Simulation summary

Q: What does r2SCAN meta-GGA give for thorium diantimonide (P4/nmm)?
A: The phonon contribution to the resistivity at room temperature along the best-conducting axis is 18.29 μΩ-cm.

Q: What does r2SCAN meta-GGA give for La3Ni4Ge4 (Immm)?
A: The phonon contribution to the resistivity at room temperature along the best-conducting axis is 69.02 μΩ-cm.

Q: What does r2SCAN meta-GGA give for Ca2SrSi6 (C2/m)?
A: The phonon contribution to the resistivity at room temperature along the best-conducting axis is 22.03 μΩ-cm.

Q: What does GGA-PBEsol give for CuBa2GeSi2 (Fmmm)?
A: The phonon contribution to the resistivity at room temperature along the best-conducting axis is 81.96 μΩ-cm, the ratio of the largest to the smallest principal resistivity is 3.05, the Ziman resistivity ρe-ph at T = 77 K is 24.06 μΩ-cm, the relative temperature coefficient of the electron-phonon resistivity, d(ln ρ)/dT, at room temperature is 0.361 % per K, the Drude scattering time τ at room temperature is 14.6 fs and the unscreened plasma energy ħω_p calculated with the PBEsol functional is 1.53 eV.